Crystal	Space group	Functional	Mean plasma frequency [eV]
trigonal LiSb₄Se₇	No. 164	r2SCAN+rVV10, from the Fermi surface	1.67
RbBi2	Fd-3m	r2SCAN+rVV10, from the Fermi surface	6.54